First-principles data

LiO9Ru2Sr3 in P-3, substitutional Ba impurity at the Sr site (site 1 of 2), 1 in 9 | HSE06 (remark: doubtful: it includes the strain energy of another functional's geometry) | substitution energy 0.10 eV
AlHf2Nb in P4/mmm, neutral Nb on the Al site, 32-atom cell | r2SCAN | average outward relaxation of the first-neighbor shell around the defect 0.031 Å | maximum host-atom displacement Δr_max 0.048 Å
chalcopyrite CdGeAs2 in I-42d, Au substituting for Ge, 1 in 8 | LDA (remark: doubtful: it includes the strain energy of another functional's geometry) | substitution energy 1.36 eV
Pt4SSe9V in P3m1, neutral missing Pt atom (site 2 of 4), 45-atom cell | r2SCAN+D3(BJ) | D(E) averaged from about 0.4 eV below to about 0.4 eV above E_F 0.400 states/eV per atom | spin polarisation near the Fermi level 31.96 % | net spin magnetisation per cell 5.532 μ_B | highest spin magnetic moment among all atomic sites 1.752 μ_B